With r2SCAN meta-GGA, we obtain for SnZn2Ag4 (I4/mmm) an Ag-4d N(EF) per eV per Ag atom of 0.042, a Zn-3d N(EF) per eV per Zn atom of 0.005, a Sn-5s N(EF) per eV per Sn atom of 0.047 and a Sn-5p N(EF) per eV per Sn atom of 0.61. With r2SCAN+rVV10, we obtain for FeTa4Te4 (Pbam) a computed band gap including spin-orbit coupling of 0.00 eV. Calculations on InLa3O6 (Cmc21) with r2SCAN meta-GGA yield an average Bader volume per La atom of 18.8 Å3, an average Bader volume per In atom of 15.8 Å3 and an average Bader volume per O atom of 15.4 Å3. Calculations on Zr4LaS8 (R-3m) with r2SCAN meta-GGA yield a D(EF) of 0.30 per eV per atom. With r2SCAN meta-GGA, we obtain for Pt6CoMn (P4/mmm) a magnitude of the Co quadrupole coupling constant of 27.6 MHz and a highest ν_NQR(Co) of 5.90 MHz. Calculations on TiCr2ZnO6 (R3) with r2SCAN+U yield a bulk elastic modulus of 213 GPa. Calculations on Li2FeCO7P (P-1) with HSE06 hybrid DFT yield a computed smallest direct gap of 3.67 eV. Calculations on Y3Ru (Cmcm) with r2SCAN meta-GGA yield a 11 component of the elastic stiffness tensor in Voigt notation of 96.8 GPa, a 12 component of the elastic stiffness tensor in Voigt notation of 43.9 GPa, a 13 component of the elastic stiffness tensor in Voigt notation of 48.6 GPa, a 22 component of the elastic stiffness tensor in Voigt notation of 69.2 GPa, a 23 component of the elastic stiffness tensor in Voigt notation of 29.2 GPa and a 33 component of the elastic stiffness tensor in Voigt notation of 91.2 GPa.